DFT results

Task: estimate the HSE06@PBE result for Hf₂ZrSiO₈ in Cm (at a pressure of 10 GPa).
Answer: theoretical band gap 5.44 eV